DFT results

* SmTh2Al6 (P6/mmm): DFT (r2SCAN) V/N 23.4 A^3/atom
* Ir on BO2-terminated BaZrO3 under −2% strain: PBEsol work of separation 2.71 J m-2
* Al4PtCaSi2 (P-3m1, trigonal): DFT (r2SCAN) magnetic moment per atom 0.00 Bohr magnetons per atom
* LuCCl (C2/m, monoclinic): r2SCAN+rVV10 density ρ 6.71 g/cc, decomposition energy ΔEd (compound minus competing phases) 91 meV per atom, cohesive energy Ec 6.01 eV atom⁻¹, DOS at the Fermi level 0.21 per eV per atom